First-principles data

Formula	Space group	Theory	Remark	Enthalpy of mixing ΔH_mix from the Ama2 end members LiOH and LiSH [meV/atom]
Li2SOH2	#31	PBEsol+D3(BJ)	doubtful: it includes the strain energy of another functional's geometry	17.72